Calculated properties

In$_5$Ga$_2$P$_5$As$_2$ in R3m, at p = 3 GPa by PET-OMat-S (machine-learned potential) => lowest optical-branch frequency at the BZ center (negative for an imaginary mode) 28.36 cm-1
Mg$_6$ZrO$_8$ in Fm$\bar{3}$m by r2SCAN => volume 10.5 Å^3/atom
ZnMgS$_2$ in P4/mmm by r2SCAN => ΔE$_f$ -1.18 eV atom⁻¹
Rh$_2$CdHg$_3$ in Cmmm by LDA => volume 17.2 Å^3/atom